| Compound | Symmetry | Case | Theory | Remark | Result | observed |
|---|---|---|---|---|---|---|
| V3Mn3Sn2 | No. 6 | at 5 GPa | MACE-MPA-0 (machine-learned potential) | - | cell volume per atom 14.2 A^3/atom | - |
| Sn2Ge5Si5 | P1 | +1.5% shear strain between [010] and [001] | DFT (PBEsol) | doubtful: it relaxed to a cell whose proportions differ from the given one's by over 8% | strain energy Es 0.564 meV per atom; shear stress component 0.509 GPa | - |
| hexagonal WSi2 | No. 181 | - | DFT (r2SCAN) | doubtful: the gap is so narrow that the bands may be crossed or inverted | calculated energy gap 0.13 eV | WSi2 (hexagonal, P6222): band gap = 0.4 eV (film, from temperature dependence of resistivity, resistivity versus temperature) |
| W2TeO9 | No. 164 | - | MACE-MPA-0 (machine-learned potential) | - | bulk modulus B 183 GPa | - |
| Fe3CoPt4 | No. 12 | -0.5% uniaxial strain along [001] | PET-OMat-S (machine-learned potential) | - | strain energy Es 0.251 meV per atom; uniaxial stress (tension positive) -1.207 GPa | - |
| Ge3C | No. 156 | +1.5% shear strain between [1-100] and [0001] | GFN1-xTB (tight binding) | - | DOS near EF (about ±0.2 eV) 0.112 states/eV per atom; strain energy Es 0.480 meV per atom; shear stress component 0.558 GPa | - |
| Hg4SSeTe2 | No. 156 | +2.4% uniaxial strain along [0001] | DFT (PBEsol) | - | calculated energy gap 0.00 eV | - |
| rock-salt HfC | No. 225 | - | DFT (PBEsol) | doubtful | cell volume per atom 12.2 A^3/atom | - |
| LiNO3 | R-3c | +1.5% uniaxial strain along [11-20] | HSE06@PBE | - | calculated smallest direct gap 5.555 eV | - |
| Bi-IV | - | +0.8% biaxial strain in the (001) plane | DFT (PBE) | - | DOS near EF (about ±0.2 eV) 0.525 states/eV per atom | - |
| cubic perovskite BaRuO3 | Pm-3m | - | HSEsol | - | calculated energy gap 0.00 eV | - |
| hcp Ir | - | -1.5% biaxial strain in the (11-20) plane | MEAM (force field) | - | strain energy Es 15.55 meV per atom; ⟨σ∥⟩ (tension positive) -11.90 GPa | - |